[harmonic transition-state theory on rev-vdW-DF2] the reaction Ir(acac)(CO)2* → Ir(acac)(CO)* + CO* on Ir(211) precovered with 2.2 B per nm², 1.82 nm² cell, acac: acetylacetonate (remark: this method missed its lab check on clean surfaces' barriers; may be too fast, as any rise to the separated fragments isn't counted): decadic logarithm of the forward rate coefficient in s⁻¹ at 200 °C = 10.7, decadic logarithm of the forward rate coefficient in s⁻¹ at 300 °C = 11.1, decadic logarithm of the forward rate coefficient in s⁻¹ at 400 °C = 11.3, log10 of the reactive uptake coefficient per gas-surface collision at T = 300 °C = 0.0
[harmonic transition-state theory on RPBE//rev-vdW-DF2] the reaction Ru(EtCp)(dmpd)* → Ru(cyclo[C(CH2CH3)CCHCHCH])(dmpd)* + H* on Ru(10-15) precovered with 1.2 (EtCp) per nm², 1.69 nm² cell, dmpd: 2,4-dimethylpentadienyl (remark: may be too fast, as any rise to the separated fragments isn't counted): decadic logarithm of the forward rate coefficient in s⁻¹ at 200 °C = -5.0, decadic logarithm of the forward rate coefficient in s⁻¹ at 300 °C = -2.0, decadic logarithm of the forward rate coefficient in s⁻¹ at 400 °C = 0.2, decadic logarithm of the reactive sticking coefficient at 300 °C in the absence of blocking by the layer = -13.5
[harmonic transition-state theory on rev-vdW-DF2] SiF₂CH₃* → CH₃* + SiF₂* step on the Si-terminated ZrSi₂(021) slab (bulk axes ordered c < a < b) (remark: this method missed its lab check on barriers): decadic logarithm of the forward rate coefficient in s⁻¹ at 200 °C = -3.8, decadic logarithm of the forward rate coefficient in s⁻¹ at 300 °C = -0.9, decadic logarithm of the forward rate coefficient in s⁻¹ at 400 °C = 1.1, log10 of the reverse rate constant in s⁻¹ at 300 °C, per site at unit coverages = -2.6
[harmonic transition-state theory on rev-vdW-DF2] hydrogen transfer to the surface (SiH₂Cl₂* → SiHCl₂* + H*) on Si-terminated NiSi₂(111) with an initial Si adatom density of 15.6 nm⁻², slab area 1.15 × 10⁻¹⁴ cm² per cell (remark: this method missed its lab check on clean surfaces' barriers): decadic logarithm of the forward rate coefficient in s⁻¹ at 200 °C = 5.5, decadic logarithm of the forward rate coefficient in s⁻¹ at 300 °C = 6.7, decadic logarithm of the forward rate coefficient in s⁻¹ at 400 °C = 7.5, log10 of the reactive uptake coefficient per gas-surface collision at T = 300 °C = -6.6
[harmonic transition-state theory on optB88-vdW//rev-vdW-DF2] reaction Si2H6* → 2 SiH3* on Si-terminated CoSi2(111) precovered with 1.3 iPr-amd per nm², 1.49 nm² cell, iPr-amd: N,N'-diisopropylacetamidinate (remark: the same calculation in rev-vdW-DF2 missed its lab check on clean surfaces' barriers): decadic logarithm of the forward rate coefficient in s⁻¹ at 200 °C = -1.6, decadic logarithm of the forward rate coefficient in s⁻¹ at 300 °C = 0.6, decadic logarithm of the forward rate coefficient in s⁻¹ at 400 °C = 2.1, log10 of the reverse rate constant in s⁻¹ at 300 °C, per site at unit coverages = -5.8, decadic logarithm of the reactive sticking coefficient at 300 °C in the absence of blocking by the layer = -10.9
[harmonic transition-state theory on optB88-vdW//rev-vdW-DF2] the reaction CH3CH(CH3)NH* → CH3CH(CH3)N* + H* on Al/Cu-terminated θ-CuAl2(101) (remark: the same calculation in rev-vdW-DF2 missed its lab check on barriers): decadic logarithm of the forward rate coefficient in s⁻¹ at 200 °C = 0.4, decadic logarithm of the forward rate coefficient in s⁻¹ at 300 °C = 2.7, decadic logarithm of the forward rate coefficient in s⁻¹ at 400 °C = 4.2, log10 of the reverse rate constant in s⁻¹ at 300 °C, per site at unit coverages = 0.9
[harmonic transition-state theory on RPBE//rev-vdW-DF2] reaction Al(dmap)* → Al* + dmap* on Al/Cu-terminated η2-CuAl(001) (axes b < c < a), dmap: 1-dimethylamino-2-propoxide (remark: DFT didn't follow the whole path): decadic logarithm of the forward rate coefficient in s⁻¹ at 200 °C = 0.4, decadic logarithm of the forward rate coefficient in s⁻¹ at 300 °C = 2.6, decadic logarithm of the forward rate coefficient in s⁻¹ at 400 °C = 4.2, log10 of the reverse rate constant in s⁻¹ at 300 °C, per site at unit coverages = 6.4
[harmonic transition-state theory on optB88-vdW//rev-vdW-DF2] reaction SiH₂I₂* → SiHI₂* + H* on Si-terminated TaSi₂(101̄2) precovered with 3.9 N(CH₃)₂ per nm², slab area 1.53 × 10⁻¹⁴ cm² per cell (remark: the same calculation in rev-vdW-DF2 missed its lab check on clean surfaces' barriers; an adsorbed state may be short-lived; it may split as it lands; the layer rearranges into a higher form than its reference, and a lower one may exist; the barrier may be far too high, as the top wasn't joined to the reactant; no saddle, as the path falls straight to the products): decadic logarithm of the forward rate coefficient in s⁻¹ at 200 °C = 4.7, decadic logarithm of the forward rate coefficient in s⁻¹ at 300 °C = 6.0, decadic logarithm of the forward rate coefficient in s⁻¹ at 400 °C = 6.9
[harmonic transition-state theory on r2SCAN+rVV10//rev-vdW-DF2] the reaction RhCl(PF3)2* → Rh(PF3)2* + Cl* on Rh(211) precovered with 7.9 CH3 per nm², 1.78 nm² cell (remark: the same calculation in rev-vdW-DF2 missed its lab check on clean surfaces' barriers; the layer rearranges into a higher form than its reference, and a lower one may exist; a pose with a barely broken bond is lower; an adsorbed state may be short-lived; the barrier may be too high, as the path starts above the reactants' lowest state; the saddle has no imaginary mode on a rigid slab; the search may have missed a lower arrangement of the layer; the slab's lower magnetic state isn't used; may be too fast, as any rise to the separated fragments isn't counted): decadic logarithm of the forward rate coefficient in s⁻¹ at 200 °C = 5.5, decadic logarithm of the forward rate coefficient in s⁻¹ at 300 °C = 6.7, decadic logarithm of the forward rate coefficient in s⁻¹ at 400 °C = 7.6
[harmonic transition-state theory on optB88-vdW//rev-vdW-DF2] MoO₂F₂* → MoOF₂* + O* on Mo(110) already carrying 3.6 × 10¹⁴ C₂H₅/cm², slab area 1.12 × 10⁻¹⁴ cm² per cell (remark: the same calculation in rev-vdW-DF2 missed its lab check on clean surfaces' barriers; the layer rearranges into a higher form than its reference, and a lower one may exist; may be too fast, as any rise to the separated fragments isn't counted): decadic logarithm of the forward rate coefficient in s⁻¹ at 200 °C = 9.9, decadic logarithm of the forward rate coefficient in s⁻¹ at 300 °C = 10.4, decadic logarithm of the forward rate coefficient in s⁻¹ at 400 °C = 10.8, decadic logarithm of the reactive sticking coefficient at 300 °C in the absence of blocking by the layer = 0.0
[harmonic transition-state theory on r2SCAN+rVV10//rev-vdW-DF2] elementary step SiFI₃* → SiFI₂* + I* on the Si-terminated (210) surface of HfSi (cell with b < c < a) (remark: the same calculation in rev-vdW-DF2 missed its lab check on barriers; an adsorbate has partly split; it probably has a faster way to split; no saddle, as the path falls straight to the products): decadic logarithm of the forward rate coefficient in s⁻¹ at 200 °C = 11.4, decadic logarithm of the forward rate coefficient in s⁻¹ at 300 °C = 11.5, decadic logarithm of the forward rate coefficient in s⁻¹ at 400 °C = 11.6
[harmonic transition-state theory on rev-vdW-DF2] cleavage of hydrogen from surface-bound CH₂NH, with CHNH and H both staying adsorbed, on NiAl(100) terminated by aluminum (remark: this method missed its lab check on barriers): decadic logarithm of the forward rate coefficient in s⁻¹ at 200 °C = 6.4, decadic logarithm of the forward rate coefficient in s⁻¹ at 300 °C = 7.6, decadic logarithm of the forward rate coefficient in s⁻¹ at 400 °C = 8.5, log10 of the reverse rate constant in s⁻¹ at 300 °C, per site at unit coverages = 4.2, log10 of the reactive uptake coefficient per gas-surface collision at T = 300 °C = 0.0
[harmonic transition-state theory on optB88-vdW//rev-vdW-DF2] CHC(C)CHCHC* dissociation into CHCCHCHC* and C* on the Al-terminated Ni₂Al₃(101̄1) surface (remark: the same calculation in rev-vdW-DF2 missed its lab check on barriers): decadic logarithm of the forward rate coefficient in s⁻¹ at 200 °C = 1.8, decadic logarithm of the forward rate coefficient in s⁻¹ at 300 °C = 3.7, decadic logarithm of the forward rate coefficient in s⁻¹ at 400 °C = 5.1, log10 of the reverse rate constant in s⁻¹ at 300 °C, per site at unit coverages = -4.1
[harmonic transition-state theory on r2SCAN+rVV10//rev-vdW-DF2] reaction MoF₅* + H* -> MoF₄* + HF* on silicon-terminated Mo₃Si(110) precovered with 14.8 H/nm², slab area 1.35 × 10⁻¹⁴ cm² per cell (remark: the same calculation in rev-vdW-DF2 missed its lab check on clean surfaces' barriers; the layer rearranges into a higher form than its reference, and a lower one may exist; it may split as it lands; only an estimate, as no saddle converged; may be too fast, as any rise to the separated fragments isn't counted): log10 k_fwd (s⁻¹ per site, unit coverages) at 200 °C = -7.1, log10 k_fwd (s⁻¹ per site, unit coverages) at 300 °C = -3.4, log10 k_fwd (s⁻¹ per site, unit coverages) at 400 °C = -0.7
[harmonic transition-state theory on r2SCAN+rVV10//rev-vdW-DF2] reaction Al(CH3CH(CH2)CH3)(EtCp)* → Al(EtCp)* + CH3CH(CH2)CH3* on Al-terminated RuAl(100) (remark: the same calculation in rev-vdW-DF2 missed its lab check on barriers): decadic logarithm of the forward rate coefficient in s⁻¹ at 200 °C = 3.5, decadic logarithm of the forward rate coefficient in s⁻¹ at 300 °C = 5.5, decadic logarithm of the forward rate coefficient in s⁻¹ at 400 °C = 6.8, log10 of the reverse rate constant in s⁻¹ at 300 °C, per site at unit coverages = 8.3
[harmonic transition-state theory on r2SCAN+rVV10//rev-vdW-DF2] step SiClCH₃* → CH₃* + SiCl* on the tetragonal polymorph of MoSi₂, (110) facet, Mo/Si-terminated (remark: the same calculation in rev-vdW-DF2 missed its lab check on barriers): decadic logarithm of the forward rate coefficient in s⁻¹ at 200 °C = 1.7, decadic logarithm of the forward rate coefficient in s⁻¹ at 300 °C = 3.6, decadic logarithm of the forward rate coefficient in s⁻¹ at 400 °C = 4.9, log10 of the reverse rate constant in s⁻¹ at 300 °C, per site at unit coverages = 8.8
[harmonic transition-state theory on rev-vdW-DF2] the reaction Al(CH3)2F* → Al(CH3)F* + CH3* on Al-terminated D023-ZrAl3(110) (remark: this method missed its lab check on barriers): decadic logarithm of the forward rate coefficient in s⁻¹ at 200 °C = 12.7, decadic logarithm of the forward rate coefficient in s⁻¹ at 300 °C = 12.7, decadic logarithm of the forward rate coefficient in s⁻¹ at 400 °C = 12.7, log10 of the reverse rate constant in s⁻¹ at 300 °C, per site at unit coverages = 11.1, log10 of the reactive uptake coefficient per gas-surface collision at T = 300 °C = 0.0
[harmonic transition-state theory on RPBE//rev-vdW-DF2] decomposition SiCl₂CH₃* → CH₃* + SiCl₂* on Si/Ti-terminated C54-structured TiSi₂(131) (axes a < b < c): decadic logarithm of the forward rate coefficient in s⁻¹ at 200 °C = -5.3, decadic logarithm of the forward rate coefficient in s⁻¹ at 300 °C = -2.2, decadic logarithm of the forward rate coefficient in s⁻¹ at 400 °C = 0.0, log10 of the reverse rate constant in s⁻¹ at 300 °C, per site at unit coverages = -1.5
[harmonic transition-state theory on rev-vdW-DF2] surface reaction MoP(PF₃)₄(ads) → MoP(PF₃)₃(ads) + PF₃(ads) on Mo/N-terminated β-Mo₂N(001) (remark: this method missed its lab check on barriers; a pose with a barely broken bond is lower; the barrier may be too low, as DFT didn't follow the whole path; an earlier saddle may be higher): decadic logarithm of the forward rate coefficient in s⁻¹ at 200 °C = 11.8, decadic logarithm of the forward rate coefficient in s⁻¹ at 300 °C = 12.0, decadic logarithm of the forward rate coefficient in s⁻¹ at 400 °C = 12.2
[harmonic transition-state theory on RPBE//rev-vdW-DF2] reaction Hf(CH3O)(MeCp)2(CH3)(NH2)* → Hf(CH3O)(MeCp)2(CH3)(NH)* + H* on Hf/N-terminated HfN(100) (remark: DFT didn't follow the whole path): decadic logarithm of the forward rate coefficient in s⁻¹ at 200 °C = 3.3, decadic logarithm of the forward rate coefficient in s⁻¹ at 300 °C = 5.0, decadic logarithm of the forward rate coefficient in s⁻¹ at 400 °C = 6.3, log10 of the reverse rate constant in s⁻¹ at 300 °C, per site at unit coverages = 0.0
[harmonic transition-state theory on optB88-vdW//rev-vdW-DF2] chlorine transfer to the surface (Ta(CH₃)₃Cl₂* → Ta(CH₃)₃Cl* + Cl*) on Al-terminated Al₃Ta(110) with an initial Al adatom density of 17.2 nm⁻², slab area 1.4 × 10⁻¹⁴ cm² per cell (remark: the same calculation in rev-vdW-DF2 missed its lab check on clean surfaces' barriers; may be too fast, as any rise to the separated fragments isn't counted): decadic logarithm of the forward rate coefficient in s⁻¹ at 200 °C = 9.4, decadic logarithm of the forward rate coefficient in s⁻¹ at 300 °C = 9.9, decadic logarithm of the forward rate coefficient in s⁻¹ at 400 °C = 10.3, log10 of the reactive uptake coefficient per gas-surface collision at T = 300 °C = -2.3
[harmonic transition-state theory on r2SCAN+rVV10//rev-vdW-DF2] reaction SiCl* + H* → HCl* + Si* on Co(0001) (remark: the same calculation in rev-vdW-DF2 missed its lab check on barriers; the path's real top is probably higher; only an estimate, as no saddle converged): log10 k_fwd (s⁻¹ per site, unit coverages) at 200 °C = -7.2, log10 k_fwd (s⁻¹ per site, unit coverages) at 300 °C = -3.5, log10 k_fwd (s⁻¹ per site, unit coverages) at 400 °C = -0.9, log10 of the reverse rate constant in s⁻¹ at 300 °C, per site at unit coverages = 11.6
[harmonic transition-state theory on r2SCAN+rVV10//rev-vdW-DF2] reaction Rh(cyclo[CCHCHCHCH])(CO)2* → Rh(CO)2* + cyclo[CCHCHCHCH]* on Si-terminated MnP-type RhSi(011) (axes b < a < c) (remark: the same calculation in rev-vdW-DF2 missed its lab check on barriers; an adsorbate's ring lies on the surface, and has nearly left its metal): decadic logarithm of the forward rate coefficient in s⁻¹ at 200 °C = 7.2, decadic logarithm of the forward rate coefficient in s⁻¹ at 300 °C = 8.3, decadic logarithm of the forward rate coefficient in s⁻¹ at 400 °C = 9.0
[harmonic transition-state theory on RPBE//rev-vdW-DF2] NHN* → NH* + N* on Pt(111): decadic logarithm of the forward rate coefficient in s⁻¹ at 200 °C = -8.4, decadic logarithm of the forward rate coefficient in s⁻¹ at 300 °C = -4.7, decadic logarithm of the forward rate coefficient in s⁻¹ at 400 °C = -2.0, log10 of the reverse rate constant in s⁻¹ at 300 °C, per site at unit coverages = -7.7